Formula  Symmetry  Case  Functional  Remark  Result
palladium gallium sulfide (PdGa<sub>2</sub>S<sub>4</sub>)  C2/m  lattice parameters set to FeGa<sub>2</sub>S<sub>4</sub> values  r2SCAN+rVV10  -  lowest Γ-point phonon frequency excluding acoustic modes (imaginary reported as negative) 30.93 cm⁻¹
intermetallic TiNi<sub>2</sub>  Fd-3m  -  EAM (force field)  -  longitudinal sound speed in the polycrystalline material 5.726 km s⁻¹; speed of sound (shear waves, polycrystal) 3.072 km s⁻¹; Debye temperature derived from elastic moduli 436.0 K
In8As5Sb3  R3m  -  PET-OMAD-S (machine-learned potential)  metallic, and in good metals electrons carry most of the heat; the lattice part leaves out scattering by electrons, so may be too high  average κ<sub>L</sub> at 300 K 6.567 W/(m K); lattice contribution to the thermal conductivity normal to the c axis at 300 K 7.097 W/(m K); c-axis phonon thermal conductivity κ<sub>ph</sub> at T = 300 K 5.506 W/(m K); directionally averaged lattice thermal conductivity at 300 K without isotope scattering 6.581 W/(m K)
yttrium nitride (Y<sub>4</sub>N<sub>3</sub>)  Pm-3m  -  DFT-r2SCAN  -  EPC constant λ 0.322; electron mean free path λ (300 K) 6.054 nm
Cd<sub>3</sub>Mg<sub>3</sub>S<sub>2</sub>Se<sub>4</sub>  P-3m1  -  DFT-PBEsol  -  elastic modulus C<sub>13</sub> 46.85 GPa; elastic modulus C<sub>33</sub> 121.5 GPa; elastic modulus C<sub>44</sub> 40.92 GPa; Poisson's ratio (Hill) 0.266; longitudinal sound speed in the polycrystalline material 4.818 km s⁻¹; speed of sound (shear waves, polycrystal) 2.719 km s⁻¹
ordered K<sub>0.4</sub>Li<sub>0.6</sub>I  C2/m  -  r2SCAN+D3(BJ)  -  theoretical electronic band gap 4.74 eV
tin lead silicide (Sn<sub>2</sub>Pb<sub>3</sub>Si<sub>3</sub>)  R3m  -  DFT-r2SCAN  -  average volume per atom 28.7 Å^3/atom
intermetallic SrMg<sub>2</sub>InZn  I4mm  lattice parameters set to SrMg<sub>2</sub>InSn values  DFT (LDA)  -  density of states N(E) averaged over approximately E<sub>F</sub> ± 0.2 eV 0.640 states/eV per atom